Nb_4 adsorbed on pristine β-Mo₂N(001), minimum-energy configuration found, non-reacted with the surface | r2SCAN+rVV10 (remark: this method missed its lab check; rests on an intact structure that is metastable against reacting with the surface; the slab's magnetism may be an artefact) | detachment energy of one atom to an isolated adatom 1.74 eV | E_frag (2 + 2 atoms, fragments adsorbed) 1.96 eV
cluster of 6 Re atoms on freestanding single-layer MoS₂ with one S vacancy per 16 top-layer S sites, minimum-energy configuration found, non-reacted with the surface | rev-vdW-DF2 (remark: the same calculation in r2SCAN+rVV10 missed its lab check; each separated part has a vacancy of its own; rests on an intact structure that is metastable against reacting with the surface) | detachment energy of one atom to an isolated adatom 2.01 eV | E_frag (4 + 2 atoms, fragments adsorbed) 2.18 eV | E_frag (3 + 3 atoms, fragments adsorbed) 4.19 eV
5-atom Nb cluster on hydroxylated α-Al₂O₃(0001), with 15.3 bridging OH per nm², minimum-energy configuration found, non-reacted with the surface | DFT-PBEsol (remark: the same calculation in r2SCAN+rVV10 missed its lab check; may include a change of the surface itself; rests on an intact structure that is metastable against reacting with the surface) | detachment energy of one atom to an isolated adatom 4.95 eV
Ti_4 on bare Si(100)-p(2×2) with tilted (buckled) dimers, minimum-energy configuration found, non-reacted with the surface | r2SCAN+rVV10 (remark: this method missed its lab check; may include a change of the surface itself; an atom lies within the surface; the intact adatom is only metastable; a much lower form may have been missed; rests on an intact structure that is metastable against reacting with the surface; the flat form isn't level) | detachment energy of one atom to an isolated adatom 0.42 eV
supported Bi_6 cluster on bare InP(110), minimum-energy configuration found, non-reacted with the surface | r2SCAN+rVV10 (remark: this method missed its lab check; may include a change of the surface itself) | detachment energy of one atom to an isolated adatom 1.17 eV
Zn4 on θ-TaN(0001) terminated by a full NH layer in place of the next N, minimum-energy configuration found, non-reacted with the surface | DFT-PBEsol (remark: the same calculation in r2SCAN+rVV10 missed its lab check; includes a change of depth between the clusters; a larger cell may hold a lower, longer shape; an idealized termination) | detachment energy of one atom to an isolated adatom 0.92 eV | E_frag (2 + 2 atoms, fragments adsorbed) 1.25 eV
a 6-atom Fe cluster on bare β-Si3N4(0001), lowest form found, unreacted with the surface | rev-vdW-DF2 (remark: the same calculation in r2SCAN+rVV10 missed its lab check; an atom lies within the surface; its magnetic state differs between methods; the surface is metastable, as it has a lower form; the flat form isn't level) | detachment energy of one atom to an isolated adatom -0.30 eV
3-atom titanium cluster on the (111) surface of rhodium, minimum-energy configuration found, non-reacted with the surface | DFT-PBEsol (remark: the same calculation in r2SCAN+rVV10 missed its lab check; rests on an intact structure that is metastable against reacting with the surface) | detachment energy of one atom to an isolated adatom -0.41 eV
5-atom indium cluster on the (111) surface of iridium, minimum-energy configuration found, non-reacted with the surface | RPBE (remark: the same calculation in r2SCAN+rVV10 missed its lab check; a larger cell may hold a lower, longer shape) | detachment energy of one atom to an isolated adatom -0.04 eV